DFT results

Formula; Space group; Case; Functional; Remark; Result
RhNiAl2; No. 225; -; r2SCAN+rVV10; -; "D(E) averaged from about 0.2 eV below to about 0.2 eV above EF 0.592 states/eV per atom; mean magnitude of the group velocity on the Fermi surface 4.999 10⁵ m/s"
Li2ZnBrCl3; No. 8; -; PET-OMAD-S+D3(BJ) (machine-learned potential); -; enthalpy of formation -1.6 eV per atom
Cu5Ge; R32; -; HSEsol; -; D(E) averaged from about 0.2 eV below to about 0.2 eV above EF 0.216 states/eV per atom
Pb2Sn2SSe3; No. 25; +0.75% uniaxial strain along [010]; BEEF-vdW; -; lowest q = 0 optical phonon frequency ν_opt (minus sign if imaginary) -96.00 1/cm
HfV2Al3In; No. 42; -; LAK; doubtful: it includes the strain energy of another functional's geometry; enthalpy of formation -0.2 eV per atom
KNa2Au3SbAs; No. 160; -; hybrid DFT (HSE06); -; cell volume per atom 26 Å³/atom
CoGa; No. 198; -; hybrid DFT (HSE06); -; calculated E_gap 0.0 eV
WC-type MoP; -; -; DFT-LDA; -; lowest q = 0 optical phonon frequency ν_opt (minus sign if imaginary) 417.0 1/cm
Mg3Hf5ZrN3; Cm; -; DFT (r2SCAN); -; "D(E) averaged from about 0.4 eV below to about 0.4 eV above EF 0.495 states/eV per atom; largest normal-mode wavenumber at the simulation cell's Brillouin-zone center 523.5 1/cm"
Y3PdAg2; No. 123; -; PET-OMat-S (machine-learned potential); -; cell volume per atom 23 Å³/atom
Cr5FeIr2N2; I4/mmm; -; DFT (PBEsol); doubtful: two programs disagree under PBEsol; magnetic moment 0.1 μ_B/atom
Ga2AlBAs4; P-42m; -; evGW@r2SCAN; -; calculated E_gap 1.2 eV